DFT results

trigonal NiCu₃Al₂ (P3̄m1, #164) was studied in DFT-PBEsol (remark: without LO-TO splitting), where its top zone-centre optical mode equals 317 cm⁻¹.